When FeHfSb (F-43m, cubic) is calculated with DFT (r2SCAN), the highest magnetic moment on any atom is 1.52 μ_B, the magnetization is 0.20 T, the spin polarization ratio at the Fermi energy (absolute value) is 100 % and the min(E_non-FM) − EFM is 23 meV per magnetic atom.

We ran DFT (r2SCAN) on NiMgPr4 (111) (F-43m, cubic) (another cut, no spin) and found that its surface energy is 0.96 J m⁻².

When LaAl2 (P4/nmm) is calculated with DFT (r2SCAN), the crystal density is 4.37 g/cm3, the cohesion energy is 4.16 eV per atom and the total DOS at the Fermi energy is 0.325 per eV per atom. As measured, LaAl2 (Fd-3m) has a density of 4.74 g/cm³ (X-ray density).

We ran derived from HSE06, and from the study of self-trapping (r2SCAN, with the carrier's self-interaction removed) on antifluorite K2O and found that its computed energy gap minus the level depth of the self-trapped hole polaron is 2.05 eV.

We ran DFT (r2SCAN) on SnGaZr (100) (Cmmm, orthorhombic) and found that its surface energy is 0.74 J m⁻².

We ran r2SCAN+rVV10 on CeBC (C2/m, monoclinic) and found that its average volume per atom is 14.2 Å^3/atom.

When Na3TbICl5 (P3c1) is calculated with r2SCAN+rVV10 (remark: 4f moments left out), the total magnetic moment per atom is 0.00 μB/atom.

When ThTc2B2 (Fddd) is calculated with DFT (r2SCAN), the average volume per atom is 15.3 Å^3/atom.

We ran DFT (r2SCAN) on PdNd2BaO5 (P4/mbm, tetragonal) and found that its enthalpy of formation is -2.88 eV per atom.

When TbRhSi3 (I4mm) is calculated with DFT (r2SCAN), the crystal density is 6.82 g/cm3, the E_hull (compound itself excluded from the hull) is 8 meV per atom and the total DOS at the Fermi energy is 0.29 per eV per atom.

When GaAlSiO5 (P-1) is calculated with DFT (r2SCAN), the crystal density is 4.42 g/cm3, the E_hull (compound itself excluded from the hull) is 13 meV per atom and the cohesion energy is 5.97 eV per atom.

We ran DFT (r2SCAN) on Sn3CuRu2Nb3 (021) (Cc, monoclinic) (remark: may be polar) and found that its surface energy is 1.95 J m⁻².